DFT results

formula & symmetry & functional & mean atomic volume [Å3/atom] \\
\hline
Ni₅Ta & Cmmm & DFT-PBEsol & 11.4 \\
MoHfGe & Pnma & vdW-DF3-opt2 & 16.9 \\
InAuCu₂ & P4/mmm & DFT-PBEsol & 15.0 \\
SnGa₂In & Fm3̄m & DFT-HSE06 & 22.9 \\